At the DFT-PBE level, Ag3Sn (Pm-3m) shows a bulk modulus of 79 GPa. According to DFT-PBE, ordered Hg0.5Zn0.5S0.5Te0.5 (P-4m2) has a bulk modulus of 46 GPa.